Calculated properties

At the r2SCAN level, RuAl in Pm-3m (in tension along [110], other stresses relaxed) (remark: run without spin, though a magnetic state lies lower at the highest stress; past the first instability in r2SCAN) shows a length of the most stretched Ru–Al bond at 32.5% tensile strain of 3.137 Å.